Calculated properties

Calculations on cubic ErPtSb in F-43m with HSE12s yield a density of states within about 0.4 eV of the Fermi level of 0.019 states/eV per atom and a largest spin moment on one atom of 3.029 μB. Calculations on Pd2Ga in P-1 with DFT-PBEsol yield a density of states within about 0.4 eV of the Fermi level of 0.305 states/eV per atom. Calculations on ε-Ag3Sn with DFT-r2SCAN yield a density of states within about 0.4 eV of the Fermi level of 0.246 states/eV per atom. Calculations on a neutral Sn vacancy (site 2 of 2) in SnSi5 in P3m1 (36-atom cell) with DFT-PBEsol (remark: doubtful: a label or description may not fit the structure that was computed) yield a density of states within about 0.4 eV of the Fermi level of 0.163 states/eV per atom. With v2-sregTM, we obtain for trigonal Ti6CoS2 in P31m a density of states within about 0.4 eV of the Fermi level of 0.741 states/eV per atom. Calculations on magnesium incorporated on the copper sublattice (Mg_Cu) in cubic Cu3SbS4 in P-43m (1-in-12 replacement) with BEEF-vdW yield a density of states within about 0.4 eV of the Fermi level of 0.321 states/eV per atom. Calculations on orthorhombic Sc2Co3Au4 in Fmmm with DFT-r2SCAN yield a density of states within about 0.4 eV of the Fermi level of 0.567 states/eV per atom, a spin polarisation near the Fermi level of -29.04 % and a largest spin moment on one atom of 1.784 μB. With optB88-vdW, we obtain for orthorhombic TiHf2NbO8 in Pmm2 a density of states within about 0.4 eV of the Fermi level of 0.161 states/eV per atom. With r2SCAN+SOC, we obtain for a neutral palladium-on-silver antisite defect (Pd_Ag) (site 1 of 2) in tetragonal Pd12Ag3Cu in P4/mmm (32 atoms/cell) a density of states within about 0.4 eV of the Fermi level of 1.070 states/eV per atom. With DFT-HSE06, we obtain for InAu3Sn3 in R-3 a density of states within about 0.4 eV of the Fermi level of 0.365 states/eV per atom. With r2SCAN-L, we obtain for a neutral Nb-on-Ti antisite in TiTa2NbC4 in P4/mmm (32-atom cell) a density of states within about 0.4 eV of the Fermi level of 0.331 states/eV per atom. With DFT-PBEsol, we obtain for orthorhombic WSnS3Se in Imm2 a density of states within about 0.4 eV of the Fermi level of 0.394 states/eV per atom, a shear modulus (Hill average) of 23.66 GPa, a Young's modulus (Hill average) of 57.68 GPa, a Poisson's ratio (Hill average) of 0.219, a longitudinal speed of sound in a polycrystal of 3.366 km/s and a transverse speed of sound in a polycrystal of 2.019 km/s.